Simulation summary

With DFT-PBE, we obtain for Al3InP4 (space group P-43m) a hole conductivity effective mass (directional harmonic mean) of 0.349 m0. With DFT-PBE, we obtain for monoclinic C2Si3O10 (space group C2) (remark: doubtful) a hole conductivity effective mass (directional harmonic mean) of 4.053 m0. Calculations on rhombohedral Mg6HgTe7 (space group R3m) with DFT-PBE yield a hole conductivity effective mass (directional harmonic mean) of 0.253 m0. Calculations on rhombohedral LaLiH2F2 (space group R3m) with PBE+D3(BJ) (remark: doubtful) yield a hole conductivity effective mass (directional harmonic mean) of 0.451 m0. With DFT (r2SCAN), we obtain for rhombohedral YAlO3 (space group R32) (remark: doubtful) a hole conductivity effective mass (directional harmonic mean) of 1.700 m0. With DFT-PBE, we obtain for monoclinic SnGe3Si2N8 (space group Pm) (remark: doubtful) a hole conductivity effective mass (directional harmonic mean) of 1.989 m0. Calculations on hexagonal ordered W0.75Mo0.25Se2 (space group P-6m2) (+3% uniaxial deformation along [11-20], cell otherwise fixed) with rev-vdW-DF2 yield a hole conductivity effective mass (directional harmonic mean) of 0.896 m0, an energy relative to the unstrained structure of 9.727 meV atom⁻¹ and a uniaxial tensile stress (negative in compression) of 4.970 GPa. Calculations on monoclinic TlGeBrI2 (space group Cm) with DFT-PBE yield a hole conductivity effective mass (directional harmonic mean) of 0.509 m0.